First-principles data

SevenNet-l3i5 (machine-learned potential) gives Sc_Al^0 in tetragonal Sc2InAlN4 (space group P4/mmm, No. 123) (32-atom cell, chemical potentials of the pure elements) a formation energy of -1.99 eV.

HISS predicts that a film with its surfaces parallel to the (11-20) planes of GdCuO2 (~7 Å thick, indexed on the ordered crystal's axes, outermost Gd replaced by La) has an IP of 4.40 eV.

DFT (PBEsol) gives Nb substituting for Hf (site 2 of 4) in Hf4N3 (space group R3m) (1 in 16) a length of lattice vector a of 3.159 angstrom, a c of 31.30 angstrom, a mean distance between the dopant and its 3 nearest neighbours of 2.197 angstrom and a volume change per atom of -0.752 %.

DFT (r2SCAN) predicts that rhombohedral SrMg2Au4Al (space group R-3m, No. 166) has an average DOS within approximately ±0.4 eV of the Fermi level of 0.332 states/eV per atom.

vdW-DF-cx gives Mg_Al (site 4 of 4) in monoclinic In3Al4As4Sb3 (space group Cm, No. 8) (1/12 substitution) (remark: doubtful: it includes the strain energy of another functional's geometry) a substitutional energy of 0.25 eV.

DFT (r2SCAN) predicts that V_Ag^0 (next to 3 Ag, 1 S and 2 Te) in monoclinic ordered AgTe0.5S0.5 (space group Pc, No. 7) (32-atom cell, chemical potentials of the pure elements) has a formation energy of 0.50 eV.

r2SCAN+rVV10 predicts that V_Mo^0 in tetragonal CaMoO4 (space group I41/amd, No. 141) (48-atom host supercell) has a total magnetic moment per cell of 6 Bohr magnetons and a maximum local spin moment of 1.412 Bohr magnetons.

DD-RSH-CAM gives Sr_K (site 2 of 2) in rhombohedral K2PbHgCl6 (space group R3, No. 146) (1/6 substitution) (remark: doubtful) a computed maximum gap around the Fermi energy of 2.017 eV.